DFT results

[r²SCAN+U] Cd3V4(PO4)6 in P-1: magnetization M = 0.00 μ_B/atom